{"formula": "titanium substituting for hafnium near the interface of amorphous HfO2 on amorphous InGaZn4O7", "case": "0.7 Å into amorphous HfO2 from interface 1, site bonded to 5 O, EF at the VBM of amorphous InGaZn4O7, vs hcp Ti and hcp Hf", "xc": "r2SCAN meta-GGA", "remark": "one site in one model; not checked against measurements", "E^f (q = 0) [eV]": 0.87}
{"formula": "CH3C(CH2)O adsorbed on W(110)", "xc": "RPBE//rev-vdW-DF2", "remark": "the same calculation in rev-vdW-DF2 missed its lab check", "ΔEf (vs. CH4(g), H2O(g), H2(g)) [eV]": 2.42}
{"formula": "N(CH3)2 on Al/Ru-terminated RuAl(110)", "xc": "RPBE//rev-vdW-DF2", "remark": "the same calculation in rev-vdW-DF2 missed its lab check", "ΔEf (vs. CH4(g), NH3(g), H2(g)) [eV]": 2.53}
{"formula": "RhO(MeCp) adsorbed on Rh(100)", "xc": "r2SCAN+rVV10//rev-vdW-DF2", "remark": "the same calculation in rev-vdW-DF2 missed its lab check; a bond is so stretched that an adsorbate may be little more than its pieces", "formation energy (reference phases: Rh(s), CH4(g), H2O(g), H2(g)) [eV]": 5.52}
{"formula": "a C vacancy near the interface of nitrided SiO2 on the polar faces of 4H-SiC", "case": "3.8 Å into the 4H-SiC from interface 1, the Si face, (0001), of 4H-SiC against nitrided SiO2, at a site bonded to 4 Si, Fermi level at the VBM of 4H-SiC, against graphite", "xc": "HSE06 hybrid DFT", "remark": "one site in one model; not checked against measurements", "E^f (q = +2) [eV]": 1.73, "E^f (q = +1) [eV]": 3.17, "E^f (q = 0) [eV]": 4.76, "E^f (q = -1) [eV]": 7.43, "E^f (q = -2) [eV]": 9.92}
{"formula": "In vacancy near the heterointerface of In0.5Ga0.5As grown pseudomorphically on InP(001)", "case": "2.2 Å into the In0.5Ga0.5As from interface 1, at a site bonded to 4 As, Fermi level at the VBM of In0.5Ga0.5As, against tetragonal In", "xc": "r2SCAN meta-GGA", "remark": "one site in one model; the defect moves or rebonds away from this site; not converged with the cell's size; not checked against measurements", "E^f (q = 0) [eV]": 3.33}
{"formula": "gallium vacancy near the interface of Si3N4 with the two polar faces of Al0.25Ga0.75N", "case": "0.7 Å into the Al0.25Ga0.75N from interface 1, the metal face, (0001), of Al0.25Ga0.75N against Si3N4, at a site bonded to 4 N, Fermi level at the VBM of Al0.25Ga0.75N, against α-Ga", "xc": "HISS", "remark": "one site in one model; includes a wider rearrangement of the stack; not converged with the cell's size; a hybrid's energy for a metal is a doubtful reference; not checked against measurements", "E^f (q = +4) [eV]": 1.87, "E^f (q = +3) [eV]": 2.41}
{"formula": "Ir(CF3C(O)CC(CF3)O)(CO)2/Ir(100)", "xc": "r2SCAN+rVV10//rev-vdW-DF2", "remark": "the same calculation in rev-vdW-DF2 missed its lab check", "E_f [Ir(s)/CH4(g)/H2O(g)/HF(g)/H2(g) references] [eV]": 11.52}
{"formula": "interstitial O near the interfaces of the Si(110)/SiO2/HfO2 stack", "case": "1.1 Å into the amorphous HfO2 from interface 3, the second interface of SiO2 with HfO2, bonded to 3 Hf + 1 O at charge 0, bonded to 2 Hf at charge -2, Fermi level at the VBM of Si, against O2 molecules", "xc": "r2SCAN meta-GGA", "remark": "one site in one model; not checked against measurements", "E^f (q = 0) [eV]": 0.98, "E^f (q = -1) [eV]": 0.03}
{"formula": "CH2CH2OH adsorbed on Mo(110) precovered with 2.3 (Cp) per nm²", "case": "1.75 nm² cell", "xc": "rev-vdW-DF2", "remark": "this method missed its lab check on clean surfaces", "ΔEf (vs. CH4(g), H2O(g), H2(g)) [eV]": 1.22}
{"formula": "CH2CHCH2 adsorbed on the NiSi (010) facet terminated by nickel and silicon (b axis shortest, c axis longest)", "xc": "optB88-vdW//rev-vdW-DF2", "remark": "the same calculation in rev-vdW-DF2 missed its lab check", "formation energy relative to CH4(g) and H2(g) [eV]": 1.62}
{"formula": "a-Ga2O3:O_i", "case": "at a site where it rests at charge 0 as a peroxide ion, with O bonded to Ga at 1.93 Å, Ga at 1.95 Å, and O bonded to Ga at 1.93 Å, Fermi level at the conduction band minimum, against ½O2", "xc": "HSE06 (relaxed in HSE06)", "remark": "a learned potential made the glass; not checked against measurements, and a related check on crystals missed; one site in one model; includes a lasting rearrangement of the glass", "defect formation energy E^f[X^q] for q = -1 [eV]": -0.24, "defect formation energy E^f[X^q] for q = -2 [eV]": -2.22}
{"formula": "HCO on Al-terminated Ni2Al3(10-11)", "xc": "optB88-vdW//rev-vdW-DF2", "remark": "the same calculation in rev-vdW-DF2 missed its lab check", "ΔEf (vs. CH4(g), H2O(g), H2(g)) [eV]": -0.28}
{"formula": "near-interfacial O_i defect in an a-Al2O3/a-InGaZnO4 stack", "case": "4.1 Å into the amorphous InGaZnO4 from interface 2, bonded to 1 Ga + 1 O + 1 Zn at charge 0, bonded to 1 Al + 2 In + 1 Zn at charge -2, Fermi level at the VBM of amorphous InGaZnO4, against O2 molecules", "xc": "HSE06 hybrid DFT", "remark": "one site in one model; not converged with the cell's size; its depth differs with its charge; not checked against measurements", "E^f (q = -1) [eV]": 2.90}
{"formula": "SiH3(ads) on (Co,Si)-terminated CoSi(100) (Si precoverage = 13.7 atoms/nm²)", "case": "simulation cell of 1.17 nm² in the surface plane", "xc": "r2SCAN+rVV10//rev-vdW-DF2", "remark": "the same calculation in rev-vdW-DF2 missed its lab check on clean surfaces; the slab's lower magnetic state isn't used", "formation energy relative to SiH4(g) and H2(g) [eV]": -0.79, "coverage-induced change in adsorption energy from the clean surface (positive if weaker) [eV]": 0.66}
{"formula": "silicon vacancy (V_Si) near the interface of SiO2 with (110)-oriented Si0.75Ge0.25 coherently strained to silicon", "case": "2.6 Å deep on the Si0.75Ge0.25 side of interface 2, 2 Ge + 2 Si nearest neighbours, EF = E_VBM(Si0.75Ge0.25), referenced to elemental Si", "xc": "HISS", "remark": "one site in one model; not checked against measurements", "E^f (q = -1) [eV]": 4.74, "E^f (q = -2) [eV]": 5.90}